wurtzite aluminum nitride, As-on-Al substitution, charge -1, spin 1/2, about Cs symmetry, nucleus: Al with 4 N at 1.83 to 1.91 Å, 3.42 Å from the atom with the most spin, mean of 2 alike
functional: r2SCAN on HSE06 geometries
remark: this charge is never the stable one
²⁷Al quadrupolar coupling constant: -5.90 MHz
spin-up minus spin-down electron count in the atom's Voronoi cell: 0.001 electrons

alpha-aluminum oxide, P-on-Al substitution, charge -1, spin 1/2, about C3 symmetry, nucleus: Al with 6 O at 1.79 to 2.06 Å, 2.96 Å from the atom with the most spin, mean of 3 alike
functional: r2SCAN on HSE06 geometries
²⁷Al quadrupolar coupling constant: -3.54 MHz
spin-up minus spin-down electron count in the atom's Voronoi cell: 0.001 electrons